1. surface reaction Hf(NH)Cl3_ads → HfCl3_ads + NH_ads at the Hf/N-terminated (100) surface of HfN: harmonic transition-state theory on r2SCAN+rVV10//rev-vdW-DF2 (remark: the same calculation in rev-vdW-DF2 missed its lab check on barriers; only an estimate, as no saddle converged) log₁₀ of the forward rate constant kf (s⁻¹) at 200 °C -14.7, log₁₀ of the forward rate constant kf (s⁻¹) at 300 °C -9.9, log₁₀ of the forward rate constant kf (s⁻¹) at 400 °C -6.6